Calculated properties

When tetrakis(dimethylamido)zirconium adsorbed on amorphous SiO2 with 4.1 OH per nm² (1.45 nm² cell, gas at 10 Pa) is calculated with transition-state theory on optB88-vdW//r²SCAN+rVV10 (remark: not checked against measurements; one patch of a glass that a learned potential made; the slab has a lower form), the common logarithm of the fraction of sites occupied by the intact molecule at equilibrium at 250 °C, disregarding reactions is -2.8. We ran transition-state theory on rev-vdW-DF2//r²SCAN+rVV10 on NH3 adsorbed on a full inhibitor layer of aniline (bound by aniline → C6H6N* + ½ H2; 1.9 per nm²) on bare Ru(0001) (1.57 nm² cell, gas at 10 Pa) (remark: r2SCAN+rVV10 missed its lab check on layers' densities and losses) and found that its common logarithm of the fraction of sites occupied by the intact molecule at equilibrium at 250 °C, disregarding reactions is -5.1. When MoO2Cl2 adsorbed on a full inhibitor layer of butanoic acid (bound by nPrCOOH + NH2* → C4H7O2* + NH3; 4.3 per nm²) on a-Si3N4 surface bearing 4.3 NH2 groups and 4.3 NH groups per nm² (10 Pa gas pressure, 1.16 nm² cell) is calculated with transition-state theory on optB88-vdW//r²SCAN+rVV10 (remark: not checked against measurements; one patch of a glass that a learned potential made; the slab has a lower form; with estimated vibrations), the common logarithm of the fraction of sites occupied by the intact molecule at equilibrium at 400 °C, disregarding reactions is -6.1. We ran transition-state theory on HSE06-D3(BJ)//r²SCAN+rVV10 on MoO2Br2 adsorbed on a full inhibitor layer of acetylacetone (enol) (bound by Hacac + OH* → C5H7O2* + H2O; 3.6 per nm²), less one molecule per cell, on amorphous Al2O3 surface with an OH density of 7.2 nm⁻² (10 Pa gas pressure, 1.11 nm² cell) (remark: not checked against measurements; one patch of a glass that a learned potential made; the slab has a lower form; with estimated vibrations) and found that its common logarithm of the fraction of sites occupied by the intact molecule at equilibrium at 400 °C, disregarding reactions is -4.8.